DFT results

RPBE//r2SCAN+rVV10 gives the etch step (*O)2Si(OH)2 + H2O(g) + H2O(g) → (*O)Si(OH)3 + *OH + H2O(g) (H2O breaking the Si-O back bond, with a second H2O as the proton's relay) on α-quartz SiO2(0001) surface with 9.7 geminal OH groups per nm² (1.44 nm² cell) (remark: not checked against measurements) an energy of co-adsorption of both molecules prior to reaction (exothermic negative) of -0.42 eV, an energy of reaction for infinitely separated reactants and products of 1.34 eV, an energy of reaction for the most favourable site examined, with reactants and products at infinite separation of 0.50 eV and an E(adsorbed products) − E(separated reactants) of 1.21 eV.
r²SCAN gives an O atom (bonded to 4 In; to 3 In without the defect; 3.29 Å from the defect) at an O vacancy (charge +2; the missing O was bonded to 4 In; nearest metals In at 2.1 Å, In at 2.3 Å, In at 2.7 Å, In at 2.9 Å and In at 3.2 Å) in a-In–Ga–Zn–O with cation ratio In:Ga:Zn = 10:1:1 (remark: not checked against measurements; a learned potential made the glass; without the cell's charged background, about 0.2 eV higher per unit of positive charge; with the core hole its sign may differ) an initial-state chemical shift of the O 1s binding energy from its mean in the defect-free film of 0.31 eV and an initial-state O 1s core-level shift (CLS) from the same atom's binding energy in the pristine structure of 0.39 eV.
RPBE ΔSCF on r2SCAN+rVV10 geometries predicts that a surface Ru atom (bonded to 9 Ru; 1.2 Å below the surface's top heavy atom; one of 4 alike) of 0.25 ML O(hcp)/Ru(0001)-(2×2) has a BE(Ru 3d5/2) relative to the Fermi edge with single-line experimental calibration of 279.50 eV and a Ru 3d5/2 CLS relative to the substrate component of -0.49 eV.
RPBE//r2SCAN+rVV10 predicts that the reaction SiF4(g) → SiF3* + F* (dissociative adsorption; the two halves go to the two atoms of one dimer) at whichever two nearby dimer atoms give the lowest path (bare Si and bare Si) on clean Si(001)-2×1 (2.36 nm² cell) (remark: r2SCAN+rVV10 missed its lab check on barriers) has a ΔE‡ (from the adsorbed state) of 0.48 eV, a transition state energy with respect to the isolated reactants of 0.57 eV, a reverse barrier height E_b,rev of 1.87 eV and an E_a,overall (largest energy increase from any state to a later one) of 0.57 eV.